First-principles data

At the PET-OMAD-S (machine-learned potential) level, ordered Al$_{0.75}$In$_{0.25}$ (space group Pm$\bar{3}$m) shows a K$_{0}$ of 65 GPa. At the WC level, ScAlN2 (space group P4/mmm) (+3.6% uniaxial strain along [110]) shows a harmonic average of the effective mass of holes over crystal directions of 0.292 m₀. At the MS2 level, CdMgSSe (space group R3m) shows a conduction-band effective mass of 0.19 m₀. At the DFT (PBE) level, α-CaF$_{2}$ shows a harmonic average of the effective mass of holes over crystal directions of 2.041 m₀. At the DFT (PBEsol) level, Hf$_{2}$CN (space group P4/mmm) shows a V/N of 11.8 Å³/atom. At the r2SCAN meta-GGA level, TiWHfC (space group P$\bar{6}$m2) shows a ΔE$_{f}$ of -0.31 eV/atom. At the DFT (PBEsol) level, ordered In$_{0.5}$Al$_{0.5}$N (space group R$\bar{3}$m) shows a V/N of 10.4 Å³/atom. At the mBJ level, AlBN2 (space group P-4m2) shows a calculated minimum direct band gap of 4.520 eV.